Computed values

## initially bare α-Al2O3(0001), after adsorbing 2.9 HBr per nm², 1.37 nm² cell
r²SCAN+rVV10 results
mean net atomic charge (Bader) before modification, surface O that gains 1 added H neighbours: -1.71 e
mean net atomic charge (Bader) after modification, surface O with 1 added H neighbours: -1.53 e
mean interatomic distance, prior to modification, along the O–Al back bonds that stay intact, for surface O binding 1 added H: 1.791 Å
mean O–Al back-bond length after modification, intact back bonds of surface O bonded to 1 added H: 1.961 Å